DFT results

When the Cl_{O} defect in Zr5Ti7O24 in Pc, #7 (2a site at x = 0.28, y = 0.18, z = 0.07, growth conditions giving the lowest defect formation energy) is calculated with r2SCAN with HSE06 band edges (remark: further charges may be stable), the formation energy (charge +1, Fermi level at VBM) is -1.41 eV.